{"formula": "β-trisilicon tetranitride", "case": "Ge–H defect pair (Ge_Si–H_i), charge 0, spin 1/2, about Cs symmetry, nucleus: N with 3 Si at 1.75 to 1.77 Å, 2.47 Å from the atom with the most spin", "xc": "HSE06 hybrid DFT", "remark": "this charge is never the stable one", "smallest-magnitude principal value of the ¹⁴N hyperfine tensor [MHz]": 3.69, "intermediate-magnitude principal value of the ¹⁴N hyperfine tensor [MHz]": 3.70, "largest-magnitude principal value of the ¹⁴N hyperfine tensor [MHz]": 16.7, "core-polarization correction to the ¹⁴N Fermi-contact hyperfine coupling [MHz]": -4.13}